Calculated properties

transition-state theory on r2SCAN+rVV10 gives the reaction Hf(NMe2)4 → Hf(NMe2)3* + NMe2* (Hf(NMe2)4 = tetrakis(dimethylamido)hafnium) at a full inhibitor layer of (3-aminopropyl)triethoxysilane (bound by APTES → SiC7H18NO2* + C2H5O*; 1.3 per nm²) on bare W(110) surface (1.48 nm² cell, gas at 10 Pa) (remark: not checked against measurements; a product has no bond to the surface, and might desorb; an unconfirmed saddle; the product can fall back, so it assumes a further step that takes 1 s; the reference layer relaxed to a lower form; with estimated vibrations) a log10 of the net rate per site in s⁻¹ at 150 °C, ignoring competing reactions of -31.9, a log10 of the net rate per site in s⁻¹ at 250 °C, ignoring competing reactions of -27.2 and a log10 of the net rate per site in s⁻¹ at 350 °C, ignoring competing reactions of -24.7.

transition-state theory on HSE06-D3(BJ)//r2SCAN+rVV10 gives the reaction Hf(NEtMe)4 → HfC12H32N4(H)* (in which the surface's O-H bond parts, with what it took from the surface in brackets; Hf(NEtMe)4 = tetrakis(ethylmethylamido)hafnium) at a full inhibitor layer of butylphosphonic acid (bound by BuPO3H2 + OH* → PC4H10O3* + H2O; 3.3 per nm²), less one molecule per cell, on amorphous HfO2 with 6.7 OH/nm² (1.19 nm² cell, gas at 10 Pa) (remark: not checked against measurements; from a constrained structure, not a true saddle; one patch of a glass that a learned potential made; the product can fall back, so it assumes a further step that takes 1 s; with estimated vibrations) a log10 of the net rate per site in s⁻¹ at 150 °C, ignoring competing reactions of 2.1, a log10 of the net rate per site in s⁻¹ at 250 °C, ignoring competing reactions of -1.3 and a log10 of the net rate per site in s⁻¹ at 350 °C, ignoring competing reactions of -4.0.

transition-state theory on r2SCAN+rVV10 gives the reaction [C6H5FN]* + MoCl5 → Cl* + [C6H5FN]MoCl4 at a full inhibitor layer of FC6H4NH2 (bound by FC6H4NH2 + OH* → C6H5NF* + H2O; 3.6 per nm²), less one molecule per cell, on amorphous Al2O3 with 7.2 OH/nm² (1.11 nm² cell, gas at 10 Pa) (remark: not checked against measurements; from a constrained structure, not a true saddle; one patch of a glass that a learned potential made; the products lie above the transition state; the separated products may be too high; the slab has a lower form; with estimated vibrations) a log10 of the net rate per site in s⁻¹ at 250 °C, ignoring competing reactions of 2.2, a log10 of the net rate per site in s⁻¹ at 400 °C, ignoring competing reactions of 1.4 and a log10 of the net rate per site in s⁻¹ at 550 °C, ignoring competing reactions of 0.8.

transition-state theory on optB88-vdW//r2SCAN+rVV10 gives the reaction [C4H12NSi]* + Ru(tmm)(CO)3 → [C4H12NSi]Ru(tmm)(CO)2* + CO (Ru(tmm)(CO)3 = tricarbonyl(trimethylenemethane)ruthenium) at a full inhibitor layer of bis(dimethylamino)dimethylsilane (bound by SiMe2(NMe2)2 + H* → SiC4H12N* + C2H7N; 2.0 per nm²) on amorphous MoO3 with 4.1 OH per nm² (a model of molybdenum's native oxide) (1.46 nm² cell, gas at 10 Pa) (remark: not checked against measurements; an unconfirmed saddle; one patch of a glass that a learned potential made; with estimated vibrations) a log10 of the net rate per site in s⁻¹ at 150 °C, ignoring competing reactions of -12.8, a log10 of the net rate per site in s⁻¹ at 250 °C, ignoring competing reactions of -10.5 and a log10 of the net rate per site in s⁻¹ at 350 °C, ignoring competing reactions of -8.8.

transition-state theory on rev-vdW-DF2//r2SCAN+rVV10 predicts that the reaction [C4H12NSi]* + CoCp(CO)2 → [C4H12NSi]Co(C5H5)(CO)* + CO (CoCp(CO)2 = dicarbonyl(cyclopentadienyl)cobalt) at a full inhibitor layer of bis(dimethylamino)dimethylsilane (bound by SiMe2(NMe2)2 + H* → SiC4H12N* + C2H7N; 2.1 per nm²) on amorphous SiO2 with 4.1 OH/nm² (1.45 nm² cell, gas at 10 Pa) (remark: not checked against measurements; one patch of a glass that a learned potential made; the slab has a lower form; with estimated vibrations) has a log10 of the net rate per site in s⁻¹ at 150 °C, ignoring competing reactions of -19.3, a log10 of the net rate per site in s⁻¹ at 250 °C, ignoring competing reactions of -15.7 and a log10 of the net rate per site in s⁻¹ at 350 °C, ignoring competing reactions of -13.3.

transition-state theory on optB88-vdW//r2SCAN+rVV10 predicts that the reaction MoOCl4 → MoOCl3* + Cl* on bare Ru(0001) (1.01 nm² cell, gas at 10 Pa) (remark: r2SCAN+rVV10 missed its lab check on sticking probabilities; a lower, reacted state exists; an upper limit; no saddle was found) has a log10 of the net rate per site in s⁻¹ at 150 °C, ignoring competing reactions of 4.2, a log10 of the net rate per site in s⁻¹ at 250 °C, ignoring competing reactions of 4.2, a log10 of the net rate per site in s⁻¹ at 350 °C, ignoring competing reactions of 4.1 and a log10 of the net rate per site in s⁻¹ at 450 °C, ignoring competing reactions of 4.1.

transition-state theory on rev-vdW-DF2//r2SCAN+rVV10 predicts that the reaction HfI4 → HfI3* + I* at a full inhibitor layer of butylphosphonic acid (bound by BuPO3H2 → PC4H10O3* + ½ H2; 5.4 per nm²) on bare Cu(111) surface (1.48 nm² cell, gas at 10 Pa) (remark: not checked against measurements; a higher saddle may lie on the way; a product has no bond to the surface, and might desorb; a surface atom is drawn up, over an unknown barrier; an inhibitor lifts off the surface, over an unknown barrier; an unconfirmed saddle; includes a rearrangement of the surface; the inhibitors move aside, over an unknown barrier; the product can fall back, so it assumes a further step that takes 1 s; with estimated vibrations) has a log10 of the net rate per site in s⁻¹ at 150 °C, ignoring competing reactions of -8.2, a log10 of the net rate per site in s⁻¹ at 250 °C, ignoring competing reactions of -9.2 and a log10 of the net rate per site in s⁻¹ at 350 °C, ignoring competing reactions of -9.8.

transition-state theory on optB88-vdW//r2SCAN+rVV10 predicts that the reaction [C6H6N]* + Mo(PhEt)2 → [C6H6N]Mo(PhEt)* + PhEt (Mo(PhEt)2 = bis(ethylbenzene)molybdenum) at a full inhibitor layer of aniline (bound by aniline → C6H6N* + ½ H2; 4.5 per nm²), less one molecule per cell, on pristine (100) surface of TiN (1.78 nm² cell, gas at 10 Pa) (remark: not checked against measurements; a higher saddle may lie on the way; a structure isn't fully relaxed; no saddle was found; the products lie above the transition state; with estimated vibrations) has a log10 of the net rate per site in s⁻¹ at 150 °C, ignoring competing reactions of -8.8 and a log10 of the net rate per site in s⁻¹ at 350 °C, ignoring competing reactions of -4.7.